First-principles data

compound & space group & method & result \\
\hline
BiSrLiS$_{3}$ & P2$_{1}$/m, #11 & r²SCAN & Bi 6s orbital occupancy per atom 2.0; occupied Bi 6s band centre relative to the VBM -9.65 eV; Bi 6p orbital occupancy per atom 2.1; S 3p orbital occupancy per atom 5.1; occupied S 3p band centre relative to the VBM -1.74 eV \\
Sr2Pd5Zn4 & Fmmm & r²SCAN & average partial charge on strontium by Bader partitioning 1.42 e; average partial charge on palladium by Bader partitioning -0.70 e; average partial charge on zinc by Bader partitioning 0.17 e \\